cubic SnSi3Ge4 (space group P-43m), under biaxial strain of -2% in the (001) plane by DFT (PBEsol) -> energy relative to the unstrained cell 7.900 meV/atom, mean in-plane stress, positive in tension -2.760 GPa
ZnP2O6 (space group Cc), +1% biaxial strain in the (001) plane by DFT (PBE) -> theoretical smallest direct gap 4.893 eV
tetragonal lanthanum bismuth aluminum oxide (LaBiAl2O6) (space group P42/mcm) by DFT-LDA -> formation energy -2.96 eV/atom
monoclinic Mn2SiTeO7 (space group Cm) by PET-OMat-S (machine-learned potential) -> lowest optical phonon at the zone centre (negative if imaginary) 34.63 cm⁻¹
InAl3O6 (space group R3), -0.75% biaxial strain in the (10-10) plane by DFT (PBE) (remark: doubtful) -> hole mass (harmonic mean over directions) 2.078 m_e
cubic Li-Lu-In compound Li2LuIn (space group Fm-3m) by PBEsol+D3(BJ) -> volume 17.6 Å³/atom
orthorhombic Ga4As3Sb (space group Amm2), lattice fixed to that of In4As3Sb by DFT (PBE) -> mean distance to the nearest neighbour 2.682 Å, mean distance from the Ga site to its 4 nearest neighbours 2.722 Å
platinum zirconium tin selenide (PtZrSnSe6), two-dimensional crystal by DFT-LDA -> electron affinity 5.18 eV